Computed values

Task: estimate the r2SCAN+rVV10 result for HfNbSe [P4/nmm].
Answer: heat of formation -0.90 eV/atom

Task: estimate the r2SCAN meta-GGA result for PbCuSc [P6_3mc].
Answer: heat of formation -0.39 eV/atom

Q: What does r2SCAN+rVV10 give for Cs2CaTe2 [P-3m1]?
A: The heat of formation is -1.32 eV/atom.

Q: What does r2SCAN+rVV10 give for ScTlSe2 [R-3m]?
A: The heat of formation is -1.46 eV/atom.

Task: estimate the r2SCAN+rVV10 result for La2NiI [P63/mmc].
Answer: heat of formation -0.81 eV/atom

Task: estimate the r2SCAN meta-GGA result for GaIrGe3 [P3_121].
Answer: heat of formation -0.17 eV/atom

Q: What does DFT (PBE) give for SnPt2Li [Fm-3m]?
A: The heat of formation is -0.58 eV/atom.

Task: estimate the r2SCAN+rVV10 result for Zr3YCsN5 [P6_3mc].
Answer: heat of formation -1.72 eV/atom